First-principles data

Task: estimate the PW91 result for alpha-rhodium(III) oxide.
Answer: effective mass of electrons 2.64 m₀